When tetragonal AgCuFe₂Te₄ in I4̄ is calculated with r2SCAN+rVV10, the volume is 27 Å³ per atom.
When orthorhombic Al₂N₃Sc in Pmn2₁ is calculated with r2SCAN meta-GGA, the volume is 11 Å³ per atom.
When monoclinic Bi₂NiO₅ in C2/c is calculated with r2SCAN+U+rVV10, the volume is 14 Å³ per atom.
We ran r2SCAN meta-GGA on orthorhombic BaBi₂Fe₃MnO₁₀Rb in Pmm2 and found that its volume is 13 Å³ per atom.
When orthorhombic OSeV in Pnma is calculated with r2SCAN+rVV10, the volume is 15 Å³ per atom.
We ran r2SCAN meta-GGA on triclinic O₆SSr₃ in P1̄ and found that its volume is 15 Å³ per atom.
When Lu2Co15Ru2 in P63/mmc is calculated with r2SCAN meta-GGA, the volume is 13 Å³ per atom.
We ran r2SCAN+rVV10 on monoclinic InRhRuSb₄ in P2₁/c and found that its volume is 23 Å³ per atom.
When Ti8Cr4InSn3 in P-43m is calculated with r2SCAN meta-GGA, the volume is 17 Å³ per atom.
When monoclinic N₄NiWZr in P2/c is calculated with r2SCAN meta-GGA, the volume is 12 Å³ per atom.
We ran r2SCAN+rVV10 on monoclinic AlAs₃Zn₃ in P2/m and found that its volume is 21 Å³ per atom.
When orthorhombic Al₃HfSi in Cmcm (spin polarisation off) is calculated with r2SCAN meta-GGA, the volume is 16 Å³ per atom.